Calculations on the ZnNiBa₂ (11-20) surface in R3m, rhombohedral (thickness t = 6.5 Å) with WC yield a work function of 1.3 eV. Calculations on Br substituting for S (Br_S) (site 2 of 3) in CrY₃BeS₇ in P6₃, hexagonal (substituted fraction x = 1/14) with TASK (remark: not the ground state) yield a net spin moment of the cell of 7 μB and a largest spin moment on one atom of 3.662 μB. With PET-MAD-S 1.6 (machine-learned potential), we obtain for Y2AuZn in Fm-3m a volume of 23 Å³ per atom. Calculations on PbB₂Se₄ in I422, tetragonal with r2SCANh yield a computed widest gap near the Fermi level of 2.652 eV and a computed gap between filled and empty levels of 2.652 eV. With HSE06, we obtain for the Zr₂Mn₂CGe₂ (100) surface in I4/mmm, tetragonal (thickness t = 9.5 Å) a density of states within about 0.2 eV of the Fermi level of 0.383 states/eV per atom, a spin polarisation near the Fermi level of -11.85 % and a largest spin moment on one atom of 3.957 μB. With BEEF-vdW, we obtain for the (110) surface of Co3CuAl4 in P4/mmm (4.0 Å film) (remark: doubtful: it includes the strain energy of another functional's geometry) a surface energy of 2.0 J/m². With PBEsol, we obtain for the (010) surface of MnBiO4 in Cmmm (10.1 Å film) a density of states within about 0.2 eV of the Fermi level of 0.201 states/eV per atom, a spin polarisation near the Fermi level of 90.13 % and a largest spin moment on one atom of 2.667 μB. With rev-vdW-DF2, we obtain for the Sn₃Au₂ (0001) surface in P6₃/mmc, hexagonal (thickness t = 13.1 Å) a computed band gap of 0.0 eV. Calculations on the Sn₂Ni₄Ca (101) surface in I4/mcm, tetragonal (thickness t = 8.1 Å) with HSE06 yield a density of states within about 0.2 eV of the Fermi level of 0.386 states/eV per atom. With BEEF-vdW, we obtain for AgPt₂Sc₄ in R-3m, rhombohedral a density of states within about 0.2 eV of the Fermi level of 0.860 states/eV per atom. With SCAN+rVV10, we obtain for the Pd₈Mg (110) surface in I4/mmm, tetragonal (thickness t = 11.7 Å) a density of states within about 0.2 eV of the Fermi level of 1.190 states/eV per atom. Calculations on the Ga₂Ni₅Sb (100) surface in I4/mmm, tetragonal (thickness t = 7.5 Å) with PBEsol yield a work function of 4.7 eV. With LDA, we obtain for the AlYN₂ (010) surface in Pna2₁, orthorhombic (thickness t = 7.0 Å) an ionization potential of 4.3 eV. With r2SCAN, we obtain for the AlAuS₂ (001) surface in C2/c, monoclinic (thickness t = 5.8 Å) a surface energy of 0.3 J/m². Calculations on the (001) surface of LaPbO2Cl in P21/m (15.8 Å film) with WC yield an electron affinity of 2.1 eV. Calculations on TaRhNiZn in I-4m2 with PET-OMat-S (machine-learned potential) yield a formation energy of -0.4 eV per atom. Calculations on Sn substituting for vanadium (Sn_V) in A15 PdV₃ (substituted fraction x = 1/24) with r2SCAN yield a density of states within about 0.4 eV of the Fermi level of 1.160 states/eV per atom. With PBEsol, we obtain for RuNiCo₆Rh₄ in P-1, triclinic an energy of mixing from Rh2Co3Ni and Rh2Co3Ru in the C2/m structure of 9.444 meV/atom, a Poisson's ratio (Hill average) of 0.280, a longitudinal speed of sound in a polycrystal of 6.227 km/s, a transverse speed of sound in a polycrystal of 3.444 km/s and an elastic Debye temperature of 501.2 K. Calculations on Bi substituting for Sn (Bi_Sn) in CdSnO₃ (cadmium metastannate) in Pnma, orthorhombic (substituted fraction x = 1/8) with r2SCAN yield a lattice constant a of 5.637 Å, a lattice constant b of 7.966 Å, a lattice constant c of 5.510 Å, a mean distance from the doped site to its 6 nearest neighbours of 2.183 Å and a change in volume per atom of 2.080 %. With HSE06, we obtain for TiMo2Al in F-43m a computed band gap of 0.0 eV. Calculations on F substituting for N (F_N) in WNb₂CN₂ in P-6m2, hexagonal (substituted fraction x = 1/8) with optB88-vdW (remark: doubtful: it includes the strain energy of another functional's geometry) yield a substitution energy of 1.7 eV. With r2SCAN+rVV10, we obtain for Cd substituting for In (Cd_In) in D019 InNi₃ (substituted fraction x = 1/6) (remark: doubtful) a net spin moment of the cell of 5.438 μB. With r2SCAN+D3(BJ)-ATM, we obtain for the (100) surface of SrCuO2 in Cmcm (3.6 Å film) a surface energy of 1.0 J/m². Calculations on As substituting for S (site 4 of 4) in Y2MnS4 in Cmc21 (1 in 16) with HSE06 (remark: not the ground state) yield a computed widest gap near the Fermi level of 0.804 eV, a computed gap between filled and empty levels of 0.804 eV, a net spin moment of the cell of 19 μB and a largest spin moment on one atom of 4.563 μB.